Q: What does LDA (VWN) give for CuBiSeTe (space group R-3m)?
A: The calculated minimum vertical band gap is 0.234 eV.

Q: What does HISS give for Ag3AsS4 (space group Pmn21)?
A: The calculated minimum vertical band gap is 2.169 eV.

Q: What does DFT-LDA give for Li2SnF6 (space group P42/mnm)?
A: The calculated minimum vertical band gap is 5.104 eV.

Task: estimate the HISS result for the Ga2In3As4Sb(11-20) surface (space group R3m) (4.2 Å film).
Answer: calculated minimum vertical band gap 2.385 eV

Task: estimate the HSE03+SOC result for the CuAuSeS3(001) surface (space group P21/m) (7.6 Å film).
Answer: calculated minimum vertical band gap 1.718 eV

Task: estimate the HSE06 hybrid DFT result for the SnSrLi2Se4(100) surface (space group I-42m) (10.5 Å film).
Answer: calculated minimum vertical band gap 2.929 eV

Task: estimate the HSE06 hybrid DFT result for the SnSc2MgO6(10-10) surface (space group P-3m1) (8.7 Å film).
Answer: calculated minimum vertical band gap 2.987 eV

Task: estimate the HSE12s result for the ZrHf2SiC4(11-20) surface (space group P3m1) (8.7 Å film).
Answer: calculated minimum vertical band gap 1.485 eV

Task: estimate the r2SCAN+D3(BJ) result for a free-standing 2D crystal of Sb4Se3Te3 (space group Cm) (1 layer).
Answer: calculated minimum vertical band gap 1.018 eV

Q: What does HSE06 hybrid DFT give for the AgCaF3(11-20) surface (space group R3c) (11.9 Å film)?
A: The calculated minimum vertical band gap is 4.192 eV.

Q: What does BEEF-vdW give for a free-standing 2D crystal of Sn2ZrS4Se2 (space group C2/m) (1 layer)?
A: The calculated minimum vertical band gap is 1.210 eV.

Task: estimate the HSE12 result for a free-standing 2D crystal of SnHf2Se6 (space group P-31m) (4 layers).
Answer: calculated minimum vertical band gap 1.511 eV

Q: What does HSE06 hybrid DFT give for the AgSrP(11-20) surface (space group P63/mmc) (6.5 Å film)?
A: The calculated minimum vertical band gap is 0.673 eV.

Q: What does DFT (PBEsol) give for the (100) surface of GaAlSb2 (space group Pmn21) (17.3 Å film)?
A: The calculated minimum vertical band gap is 0.987 eV.

Q: What does HSE06 hybrid DFT give for K2HF (space group R-3m)?
A: The calculated minimum vertical band gap is 5.606 eV and the harmonic average of the effective mass of holes over crystal directions is 3.878 m₀.

Task: estimate the HSE06 hybrid DFT result for the NiFr2Cl6(110) surface (space group Fm-3m) (14.5 Å film).
Answer: calculated minimum vertical band gap 2.002 eV

Task: estimate the GW (G0W0 from PBE) result for Sr2In2O5 (space group C2/m).
Answer: calculated minimum vertical band gap 3.193 eV

Q: What does HSE06 hybrid DFT give for a film with its surfaces parallel to the (010) planes of InTl4I5 (about 10 Å thick, with Na for the outermost In)?
A: The calculated minimum vertical band gap is 2.621 eV.

Q: What does HSE06 hybrid DFT give for the Mg4SeTe3(11-20) surface (space group R3m) (11.2 Å film)?
A: The calculated minimum vertical band gap is 3.232 eV.

Task: estimate the DFT (PBEsol) result for the MgK2H4(001) surface (space group I4/mmm) (13.4 Å film).
Answer: calculated minimum vertical band gap 2.969 eV

Task: estimate the r2SCAN meta-GGA result for SnFeMnTa (space group F-43m).
Answer: calculated minimum vertical band gap 0.631 eV

Task: estimate the optB88-vdW result for a sheet of PtSe2Br2 (space group C2/m) (3 layers).
Answer: calculated minimum vertical band gap 1.021 eV

Task: estimate the LDA+SOC result for Na2UO4 (space group Pbam).
Answer: calculated minimum vertical band gap 1.645 eV

Q: What does DFT-LDA give for PtSn2HfSe8 (space group Cm)?
A: The calculated minimum vertical band gap is 0.840 eV.